Calculated properties

Formula  Symmetry  Case  Functional  net magnetic moment of the simulation cell (spin only) [μ_B]  Highest spin moment of any atom [μ_B]
calcium fluorotitanate (CaTiF$_6$)  C2/m  Lu-on-Ca substitution, 1 in every 4 substituted  BEEF-vdW  1  0.357